Calculated properties

r2SCAN predicts that Lu2 Pd2 Sn1 (P4/mbm) has a volume of 20.9 Å³/atom. PBE+D3(BJ) gives ordered W0.25Mo0.75S1.75Se0.25 (P3m1) ([1-100] axis strained uniaxially by -4.5%) a lattice constant a of 3.068 Å, a lattice constant c of 24.46 Å, a density of 6.276 g/cm³, a mean distance to the nearest neighbour of 2.378 Å, a shortest distance from S to its first shell of neighbours of 2.361 Å and a longest distance from S to its first shell of neighbours of 2.412 Å.